Simulation summary

CaTi₃O₆ (space group P4/mmm) was studied in DFT (PBEsol), where its near-Fermi-level density of states (DOS, window half-width ≈ 0.2 eV) equals 0.414 states/eV per atom, its near-EF spin polarization equals 72.48 % and its largest single-site spin moment (m_max) equals 1.469 μB.
Within DFT (PBE), CuPt-ordered InGaAs2 (space group R3m) (+1.5% biaxial strain in the (0001) plane) (remark: without LO-TO splitting) is found to have a highest optical phonon frequency at Γ of 237 cm-1.